Computed values

La4Co2Cu (Cmcm) | r2SCAN meta-GGA | magnetic moment: 0.00 μB per atom
C16H18BrNO4 (P21) | r²SCAN+rVV10 | electron mass (along b): 6.6 m_e
La2NiGe3 (P6/mmm) | r2SCAN meta-GGA | mean Bader basin volume (La): 22.8 Å³ | mean Bader basin volume (Ni): 18.1 Å³ | mean Bader basin volume (Ge): 23.2 Å³
vanadium(II) bromide (P-3m1) | r²SCAN+U+rVV10 | electron density of states mass: 8.7 m_e | effective density of conduction states at 300 K: 6.5e+20 per cm³ | distance to the next conduction band of its spin: 0.00 eV | hole mass: 9.3 m_e | hole density of states mass: 13 m_e | effective density of valence states at 300 K: 1.2e+21 per cm³
Hf3In5 (Cmmm) | r2SCAN meta-GGA | volume: 21.7 Å³ per atom
Dy3NTe3 (P21/c) | r²SCAN+rVV10 | mean Bader basin volume (Dy): 17.1 Å³ | mean Bader basin volume (N): 16.1 Å³ | mean Bader basin volume (Te): 42.4 Å³
Mg2Cu3Al (P63/mmc) | r2SCAN meta-GGA | plasma frequency: 5.43 eV | rms Fermi velocity: 8.05 ×10⁵ m/s | resistivity times mean free path: 14.3 ×10⁻¹⁶ Ω m² | lowest plasma frequency: 5.02 eV | highest plasma frequency: 6.17 eV | resistivity times mean free path along best axis: 10.9 ×10⁻¹⁶ Ω m²
Te4O9 (R-3) | r2SCAN meta-GGA | r2SCAN gap without the coupling: 2.83 eV
Ti5PdPt4 (P4/mmm) | r2SCAN meta-GGA | volume: 15.4 Å³ per atom
CuGeAs2 (I-42d) | r2SCAN meta-GGA | states at the Fermi level per eV per atom of its element (Cu 3d): 0.39 | states at the Fermi level per eV per atom of its element (Ge 4s): 0.023 | states at the Fermi level per eV per atom of its element (Ge 4p): 0.15 | states at the Fermi level per eV per atom of its element (As 4s): 0.025 | states at the Fermi level per eV per atom of its element (As 4p): 0.68
platinum(IV) oxide (R-3m) | r²SCAN+rVV10 | electrons per atom (filled shells, Pt 5d): 7.6 | band centre from the valence band top (filled shells, Pt 5d): -3.83 eV | electrons per atom (filled shells, O 2p): 4.8 | band centre from the valence band top (filled shells, O 2p): -4.33 eV
Y2Ni3RuAs4 (P-4m2) | r2SCAN meta-GGA | electrons per atom (filled shells, As 4s): 1.6 | band centre from the Fermi level (filled shells, As 4s): -12.24 eV | electrons per atom (filled shells, As 4p): 3.7 | band centre from the Fermi level (filled shells, As 4p): -4.76 eV
LaRhPtIn (P-6m2) | r2SCAN meta-GGA | unscreened plasma energy of free electrons: 3.94 eV | least unscreened plasma energy over polarisations: 3.23 eV | lowest plasmon: 11.71 eV | plasmonic quality −ε1/ε2 at 633 nm: 0.10 | sunlight absorbed by an opaque piece: 41 % | daylight through a 10 nm film: 28 %
Ag5Ga (C2/m) | r2SCAN meta-GGA (remark: metallic, and in good metals electrons carry most of the heat) | bulk over shear modulus: 4.83 | longitudinal sound speed: 3.59 km/s | transverse sound speed: 1.45 km/s | mean sound speed: 1.64 km/s | Debye temperature: 189 K | minimum lattice thermal conductivity: 0.54 W/(m K)
CaMg6Al (Amm2) | r2SCAN meta-GGA | mean Bader charge (Ca): 1.19 e | mean Bader charge (Mg): 0.20 e | mean Bader charge (Al): -2.37 e
Zn4ZrTiO8 (C2/m) | HSE06 hybrid DFT | calculated band gap: 3.54 eV